We ran HSE06 on an N atom (bonded to 1 H at 1.00 Å and 3 Ga at 1.95 to 1.96 Å; bonded to the added H; 3.8 Å into the GaN from the interface at the N face (000-1) of GaN) at interstitial H (charge +1; 2.8 Å into the GaN from the interface at the N face (000-1) of GaN) in a stack of Al0.25Ga0.75N coherently grown on (0001)-oriented GaN (remark: one small model of the interface; the alloy is an ordered stand-in) and found that its ground-state N partial charge from intrinsic atomic orbitals is -0.79 e.